Simulation summary

According to DD-RSH-CAM, orthorhombic ZnCu2SiS4 in Pmn21, orthorhombic (+0.75% biaxial strain in the (001) plane) has a computed smallest direct gap of 3.257 eV. In experiments on unstrained ZnCu2SiS4 (wurtz-stannite, Pmn21), the smallest direct gap is 3.32 eV (300 K).
At the DFT (PBEsol) level, tetragonal TiCdBaSe4 in P4/nbm, tetragonal shows an elastic Debye temperature of 174.4 K.
According to DFT (r2SCAN), RuPtGaGe in F-43m has a volume of 14.4 Å³/atom.
At the rVV10 level, monoclinic Te4O4SeS3 in Cm, monoclinic shows a volume of 19.8 Å³/atom.
According to PET-OMat-S (machine-learned potential), trigonal CaBa2Te3 in P-3m1, trigonal has an elastic constant C44 of 24.38 GPa, a Poisson's ratio (Hill average) of 0.255, a longitudinal speed of sound in a polycrystal of 3.381 km/s, a transverse speed of sound in a polycrystal of 1.938 km/s and an elastic Debye temperature of 186.8 K.
According to DFT (LDA), cubic AuCu4Sc in F-43m, cubic (on the lattice of ScNi4Au) has a computed band gap of 0.00 eV.
According to r²SCAN-L, cubic IrPS in P213, cubic has an energy of formation of -0.80 eV/atom.
According to hybrid DFT (HSE06), Zn4Al in C2/m (remark: without LO-TO splitting) has a top optical phonon of 267 cm-1.